compound	case	functional	remark	⁶⁹Ga isotropic hyperfine coupling [MHz]	axial hyperfine coupling constant b of ⁶⁹Ga (with A∥ = a + 2b) [MHz]
wurtzite GaN	Rh at an interstitial site (Rh_i), charge +2, spin 1/2, about Cs symmetry, nucleus: Ga with 4 N at 1.92 to 1.96 Å, 3.88 Å from the atom with the most spin	r2SCAN on HSE06 geometries	the isotropic part lacks core polarization; in a test radical the isotropic part was over 25% off the all-electron value	37.9	4.36
3C-GaP	Si–vacancy defect pair (Si_Ga–Vac_Ga), charge +1, spin 3/2, about Cs symmetry, nucleus: Ga with 4 P at 2.34 to 2.39 Å, 5.98 Å from the atom with the most spin, mean of 2 alike	DD-PBE0 on HSE06 geometries	the ground state is unsure; the isotropic part lacks core polarization	-15.8	1.24